Calculated properties

When strontium yttrium copper sulfide (SrYCuS3) (Pnma) is calculated with a photodiode's simulation (drift-diffusion, with HSE06's gap and AMSET on r2SCAN's bands), the photodiode bandwidth is 1.37 GHz, the bandwidth-efficiency product is 1.37 GHz, the saturation current density is 121.4 A/cm² and the quantum efficiency at 355 nm is 100 %.
When BeAg2GeSe4 (I-4) is calculated with a photodiode's simulation (drift-diffusion, with HSE06's gap and carriers and r2SCAN's spectrum) (remark: for evenly absorbed light, since the calculation absorbs none), the photodiode bandwidth is 18.28 GHz and the saturation current density is 6352.3 A/cm².
When monoclinic Cu2SiS3 is calculated with a photodiode's simulation (drift-diffusion, with HSE06's gap and AMSET on r2SCAN's bands) (remark: for evenly absorbed light, since the calculation absorbs none), the photodiode bandwidth is 18.11 GHz and the saturation current density is 4882.5 A/cm².
When cesium protactinium oxide (CsPaO3) (Pm-3m) (wavelength: 266, thickness: 1000, diameter: 30, bias: 2, gap: G0W0, bands: semilocal) is calculated with a photodiode's simulation (drift-diffusion, with G0W0's gap and AMSET on r2SCAN's bands) (remark: for evenly absorbed light, since the calculation absorbs none), the photodiode bandwidth is 0.76 GHz and the saturation current density is 631.5 A/cm².
When lead magnesium uranium oxide (Pb2MgUO6) (P21/c) is calculated with a photodiode's simulation (drift-diffusion, with HSE06's gap and AMSET on r2SCAN's bands), the photodiode bandwidth is 0.79 GHz, the bandwidth-efficiency product is 0.79 GHz, the saturation current density is 330.4 A/cm² and the quantum efficiency at 193 nm is 100 %.
We ran a photodiode's simulation (drift-diffusion, with HSE06's gap and AMSET on r2SCAN's bands) on Zn3TeSe2 (Imm2) (wavelength: 580, thickness: 500, diameter: 5, bias: 0, gap: HSE06, bands: semilocal) and found that its photodiode bandwidth is 36.79 GHz, its quantum efficiency at 580 nm is 65 %, its bandwidth-efficiency product is 23.98 GHz and its saturation current density is 9867.2 A/cm².
We ran a photodiode's simulation (drift-diffusion, with HSE06's gap and AMSET on r2SCAN's bands) on CaC4O4 (I41/amd) and found that its photodiode bandwidth is 0.475 GHz, its bandwidth-efficiency product is 0.47 GHz, its saturation current density is 42.3 A/cm² and its quantum efficiency at 213 nm is 100 %.
We ran a photodiode's simulation (drift-diffusion, with HSE06's gap and carriers and r2SCAN+rVV10's spectrum) on SiTe (Cmc21) and found that its photodiode bandwidth is 4.82 GHz, its bandwidth-efficiency product is 2.32 GHz, its saturation current density is 823.4 A/cm² and its quantum efficiency at 980 nm is 48 %.
We ran a photodiode's simulation (drift-diffusion, with HSE06's gap and carriers and r2SCAN+rVV10's spectrum) on cesium bismuth sulfide (CsBi5S8) (C2/m) (wavelength: 450, thickness: 1500, diameter: 30, bias: 3, gap: HSE06, bands: hse06) and found that its photodiode bandwidth is 2.42 GHz, its quantum efficiency at 450 nm is 100 %, its bandwidth-efficiency product is 2.42 GHz and its saturation current density is 567.1 A/cm².
When MgSb2Te4 (R-3m) is calculated with a photodiode's simulation (drift-diffusion, with HSE06's gap and carriers and r2SCAN+rVV10's spectrum), the photodiode bandwidth is 7.71 GHz, the bandwidth-efficiency product is 7.71 GHz, the saturation current density is 2369.7 A/cm² and the quantum efficiency at 850 nm is 100 %.
When CaSb2Te4 (R-3m) is calculated with a photodiode's simulation (drift-diffusion, with HSE06's gap and carriers and r2SCAN+rVV10's spectrum), the photodiode bandwidth is 8.83 GHz, the bandwidth-efficiency product is 8.83 GHz, the saturation current density is 1905.0 A/cm² and the quantum efficiency at 850 nm is 100 %.
We ran a photodiode's simulation (drift-diffusion, with HSE06's gap and carriers and r2SCAN+rVV10's spectrum) on SiSe (Cmc21) and found that its photodiode bandwidth is 12.60 GHz, its bandwidth-efficiency product is 11.79 GHz, its saturation current density is 3231.9 A/cm² and its quantum efficiency at 940 nm is 94 %.
When LaSbS3 (P21/c) is calculated with a photodiode's simulation (drift-diffusion, with HSE06's gap and AMSET on r2SCAN's bands), the photodiode bandwidth is 0.89 GHz, the bandwidth-efficiency product is 0.89 GHz, the saturation current density is 69.8 A/cm² and the quantum efficiency at 355 nm is 100 %.
We ran a photodiode's simulation (drift-diffusion, with HSE06's gap and AMSET on r2SCAN's bands) on PrSeBr (P21/c) (wavelength: 200, thickness: 2000, diameter: 50, bias: 3, gap: HSE06, bands: semilocal) and found that its photodiode bandwidth is 0.73 GHz, its quantum efficiency at 200 nm is 100 %, its bandwidth-efficiency product is 0.73 GHz and its saturation current density is 43.5 A/cm².
When NbS2BrCl (P-1) is calculated with a photodiode's simulation (drift-diffusion, with HSE06's gap and AMSET on r2SCAN's bands), the photodiode bandwidth is 0.86 GHz, the bandwidth-efficiency product is 0.86 GHz, the saturation current density is 34.0 A/cm² and the quantum efficiency at 355 nm is 100 %.
When Rb2S3 (Cmc21) is calculated with a photodiode's simulation (drift-diffusion, with HSE06's gap and AMSET on r2SCAN's bands), the photodiode bandwidth is 1.80 GHz, the bandwidth-efficiency product is 1.80 GHz, the saturation current density is 103.7 A/cm² and the quantum efficiency at 266 nm is 100 %.
When TlBiP2Se6 (P21/c) (wavelength: 355, thickness: 2000, diameter: 50, bias: 3, gap: HSE06, bands: semilocal) is calculated with a photodiode's simulation (drift-diffusion, with HSE06's gap and AMSET on r2SCAN's bands), the photodiode bandwidth is 0.32 GHz, the quantum efficiency at 355 nm is 100 %, the bandwidth-efficiency product is 0.32 GHz and the saturation current density is 28.0 A/cm².
When lithium strontium lanthanum fluoride (LiSrLaF6) (P3) is calculated with a photodiode's simulation (drift-diffusion, with HSE06's gap and AMSET on r2SCAN's bands) (remark: for evenly absorbed light, since the calculation absorbs none), the photodiode bandwidth is 0.0339 GHz and the saturation current density is 28.4 A/cm².
When ZnIn2Te4 (P2/m) is calculated with a photodiode's simulation (drift-diffusion, with HSE06's gap and carriers and r2SCAN+rVV10's spectrum), the photodiode bandwidth is 3.31 GHz, the bandwidth-efficiency product is 0.91 GHz, the saturation current density is 711.8 A/cm² and the quantum efficiency at 980 nm is 27 %.
We ran a photodiode's simulation (drift-diffusion, with HSE06's gap and carriers and r2SCAN+rVV10's spectrum) on cristobalite-like GeSe2 (I-42d) (wavelength: 980, thickness: 1500, diameter: 30, bias: 3, gap: HSE06, bands: hse06) (remark: for evenly absorbed light, since the calculation absorbs none) and found that its photodiode bandwidth is 3.74 GHz and its saturation current density is 826.2 A/cm².
We ran a photodiode's simulation (drift-diffusion, with HSE06's gap and AMSET on r2SCAN's bands) on Ca5PN5 (Pbcm) and found that its photodiode bandwidth is 1.66 GHz, its bandwidth-efficiency product is 1.66 GHz, its saturation current density is 291.5 A/cm² and its quantum efficiency at 355 nm is 100 %.
When Ga2SeS (P-3m1) is calculated with a photodiode's simulation (drift-diffusion, with HSE06's gap and AMSET on r2SCAN's bands), the photodiode bandwidth is 22.86 GHz, the bandwidth-efficiency product is 7.80 GHz and the saturation current density is 5152.0 A/cm².
We ran a photodiode's simulation (drift-diffusion, with HSE06's gap and AMSET on r2SCAN's bands) on BiAgOTe (P4/nmm) and found that its photodiode bandwidth is 2.032 GHz, its bandwidth-efficiency product is 2.03 GHz, its saturation current density is 3022.0 A/cm² and its quantum efficiency at 266 nm is 100 %.
We ran a photodiode's simulation (drift-diffusion, with HSE06's gap and AMSET on r2SCAN's bands) on lutetium scandium oxide (LuScO3) (P63cm) and found that its photodiode bandwidth is 2.40 GHz, its bandwidth-efficiency product is 2.40 GHz, its saturation current density is 270.0 A/cm² and its quantum efficiency at 193 nm is 100 %.
We ran a photodiode's simulation (drift-diffusion, with HSE06's gap and AMSET on r2SCAN's bands) on HfTeO5 (C2/c) and found that its photodiode bandwidth is 1.26 GHz, its bandwidth-efficiency product is 0.66 GHz, its saturation current density is 428.7 A/cm² and its quantum efficiency at 248 nm is 52 %.
When BeLi2SiO4 (Pc) is calculated with a photodiode's simulation (drift-diffusion, with HSE06's gap and AMSET on r2SCAN's bands) (remark: for evenly absorbed light, since the calculation absorbs none), the photodiode bandwidth is 9.35 GHz and the saturation current density is 4640.0 A/cm².
When dysprosium magnesium sulfide (Dy2MgS4) (Fd-3m) is calculated with a photodiode's simulation (drift-diffusion, with HSE06's gap and AMSET on r2SCAN's bands), the photodiode bandwidth is 2.12 GHz, the bandwidth-efficiency product is 1.94 GHz, the saturation current density is 384.1 A/cm² and the quantum efficiency at 355 nm is 92 %.
We ran a photodiode's simulation (drift-diffusion, with HSE06's gap and AMSET on r2SCAN's bands) on Dy9Al5S21 (R3) and found that its photodiode bandwidth is 0.99 GHz, its bandwidth-efficiency product is 0.03 GHz, its saturation current density is 307.9 A/cm² and its quantum efficiency at 355 nm is 3 %.
We ran a photodiode's simulation (drift-diffusion from r2SCAN and HSE06, with an input set by hand) on Ag2TeO3 (P21/c) (wavelength: 355, thickness: 2000, diameter: 50, bias: 3, gap: HSE06, bands: semilocal, electron mobility: 40) (remark: with an input set by hand) and found that its photodiode bandwidth is 0.20 GHz, its quantum efficiency at 355 nm is 71 %, its bandwidth-efficiency product is 0.14 GHz and its saturation current density is 62.2 A/cm².
When KIrS2 (R-3m) is calculated with a photodiode's simulation (drift-diffusion, with HSE06's gap and carriers and r2SCAN+rVV10's spectrum) (remark: for evenly absorbed light, since the calculation absorbs none), the photodiode bandwidth is 4.075 GHz and the saturation current density is 713.2 A/cm².
We ran a photodiode's simulation (drift-diffusion from r2SCAN+rVV10 and HSE06, with an input set by hand) on the Ba-Au-Bi compound Ba2AuBi (Fm-3m) (wavelength: 850, thickness: 1500, diameter: 30, bias: 3, gap: HSE06, bands: hse06, electron mobility: 150, hole mobility: 110) (remark: with an input set by hand) and found that its photodiode bandwidth is 7.03 GHz, its quantum efficiency at 850 nm is 100 %, its bandwidth-efficiency product is 7.03 GHz and its saturation current density is 799.3 A/cm².
When sodium thallium thorium telluride (NaTl3Th2Te6) (C2/m) (wavelength: 380, thickness: 500, diameter: 5, bias: 0, gap: HSE06, bands: semilocal) is calculated with a photodiode's simulation (drift-diffusion, with HSE06's gap and AMSET on r2SCAN's bands), the photodiode bandwidth is 8.56 GHz, the quantum efficiency at 380 nm is 100 %, the bandwidth-efficiency product is 8.56 GHz and the saturation current density is 1000.1 A/cm².